Calculated properties

Mn2F7 in P-1 / DFT-HSE06 / sizes of the largest moments within atomic spheres (Mn): 3.12 μB